Simulation summary

c-silicon, Au$_{Si}$–Se$_{Si}$ center, spin magnetic moments of 1 and 0 μB in charge states 0 and -1, respectively; DFT-r2SCAN (remark: such values missed their lab check); lattice relaxation energy in charge state 0, starting from the relaxed structure of charge state -1 0.11 eV; Huang–Rhys factor in charge state 0, starting from the geometry of charge state -1 7.0; effective phonon frequency ħΩ for charge state 0 in the 0/-1 configuration coordinate diagram 16 meV; lattice relaxation energy in charge state -1, starting from the relaxed structure of charge state 0 0.10 eV; Huang–Rhys factor in charge state -1, starting from the geometry of charge state 0 7.0; effective phonon frequency ħΩ for charge state -1 in the 0/-1 configuration coordinate diagram 15 meV
4H-silicon carbide (space group P6$_3$mc, no. 186), Al$_{Si}$–F$_{i}$ center, at the h site of Si, total magnetic moment 0 μ_B for q = 0 and 1 μ_B for q = -1, metastable configuration for q = 0; HISS (remark: one charge is never the lowest (negative U); such values missed their lab check); lattice relaxation energy in charge state 0, starting from the relaxed structure of charge state -1 2.25 eV